Simulation summary

Calculations on trigonal MgYAl4 in P-3m1, no. 164 with GAM yield a density of states within about 0.4 eV of the Fermi energy of 0.465 states/eV per atom.
Calculations on a P-for-N substitution (site 3 of 4) in tetragonal Sc6GaN7 in I4/mmm, no. 139 (7.14% P) with HISS+SOC (remark: doubtful: the cell isn't fully relaxed) yield a calculated max. energy gap near EF of 0.523 eV and a calculated HOMO-LUMO gap of 0.523 eV.
Calculations on a W-for-Ta substitution (15-fold site) in rhombohedral Ta7Ni6 in R-3m, no. 166 (1 in 28) with DFT-r2SCAN yield a unit-cell edge length a of 4.889 Å, a cell length c of 26.77 Å, a mean distance between the dopant and its 15 nearest neighbours of 2.904 Å and a ΔV/V (per-atom volumes) of -0.294 %.
Calculations on neutral antisite Fe on the Pt sublattice in tetragonal FeRh2Pt in P4/mmm, no. 123 (32-atom cell, from the pure elements) with DFT-HSE06 (remark: doubtful: it includes the strain energy of another functional's geometry) yield a formation energy of 0.4 eV.